DFT results

formula  symmetry  case  method  remark  result  experiment
Sn3SiS8  No. 81  -  PBEsol  -  static dielectric constant κ 9.8  -
BiGa4Sb3  No. 215  -  PET-OMAD-S (machine-learned potential)  -  incompressibility 46 GPa  -
Cd2STe  P-4m2  +1.2% uniaxial strain along [100]  PET-MAD-S 1.6 (machine-learned potential)  -  elastic strain energy 0.437 meV per atom; σ_uniaxial (tensile > 0) 0.411 GPa  -
PtNbSi2  No. 129  -  PET-OMat-S (machine-learned potential)  without LO-TO splitting  maximum zone-center phonon frequency (no LO-TO splitting) 319 cm-1  -
AlZnNiLa  No. 160  -  r²SCAN+rVV10  -  cell volume per atom 19.8 Å^3/atom  -
HgLi2Br2I2  No. 1  -  evGW@r²SCAN  -  calculated smallest direct gap 4.963 eV  -
α-tin  -  ε_[110] = -1%, uniaxial  v2-sregTM  -  calculated band gap 0.00 eV  unstrained Sn (α, Fd-3m): band gap = 0.0 eV (0 K)
Cd3SbBr3  Pm  -  r2SCAN  -  cell volume per atom 36.9 Å^3/atom  -
bismuth tetroxide (BiO2)  No. 15  +3% axial strain along [001] at fixed cross-section  PBEsol  -  static dielectric constant κ 31.3  -
FeYSr2O6  No. 225  -  PBEsol  not the ground state; doubtful: two programs disagree under PBEsol  calculated band gap 0.23 eV  -
NiLaGe  No. 187  -  r2SCAN  -  formation energy from the elements -0.75 eV per atom  -
L10 PtV  -  ε_[001] = -1%, uniaxial  r²SCAN-L  -  N(E) within ~0.2 eV of E_F 0.745 states/eV per atom; average v_F 4.204 10⁵ m/s; elastic strain energy 1.724 meV per atom; σ_uniaxial (tensile > 0) -3.508 GPa  -
AlCuRh2  No. 123  -  PBEsol  -  elastic modulus C13 180.6 GPa; elastic modulus C33 293.2 GPa; elastic modulus C44 134.5 GPa; ħω_p (directional average) 4.792 eV; ħω_p,ab 4.617 eV; c-axis Drude plasma frequency 5.123 eV  -
Zn2SO  Pm  -  HSE06  -  O–neighbour distance averaged over the 4 closest atoms 2.021 angstrom; S–neighbour distance averaged over the 4 closest atoms 2.320 angstrom  -
Al7P3AsSb3  R3m  -  PBEsol  -  incompressibility 67 GPa  -
OsSrRb2O6  No. 225  -  LDA  -  electron effective mass m* 0.75 mₑ  -
CuAlCo3W  No. 139  -  HSE12s  doubtful: the cell isn't fully relaxed  net magnetic moment μ 0.92 μB per atom  -
Li3Cl2At  No. 44  under biaxial strain of -2.4% in the (001) plane  PBEsol  -  lowest zone-centre optic mode frequency (negative when imaginary) 50.36 cm-1; average electronic part of the relative permittivity 3.149; orientationally averaged refractive index in the long-wavelength limit 1.774  -
TiCdCu2S2Se2  No. 42  -  PBEsol  without LO-TO splitting  maximum zone-center phonon frequency (no LO-TO splitting) 399 cm-1  -
Li5Cd4  P-3m1  on the lattice of Li5In4  HSE06  -  calculated band gap 0.00 eV  -
Ni2YMg2  No. 139  -  PBEsol  -  elastic modulus C33 129.6 GPa; elastic modulus C44 16.14 GPa; Voigt-Reuss-Hill Poisson ratio ν_VRH 0.367; longitudinal sound velocity v_l (polycrystalline) 4.776 km s⁻¹; polycrystalline transverse sound velocity 2.186 km s⁻¹; Debye temperature from elastic constants 280.6 K  -
ZrAg5  P-62m  -  HSE06  -  calculated band gap 0.00 eV  -
Co4Sc2BCSi2  No. 38  -  HSE06  -  formation energy from the elements -0.39 eV per atom  -
AuPbSnI7  No. 1  -  LDA  doubtful: it includes the strain energy of another functional's geometry  excess enthalpy over a mechanical mixture of P-1 Pb2AuI7 and P-1 Sn2AuI7 1.404 meV per atom  -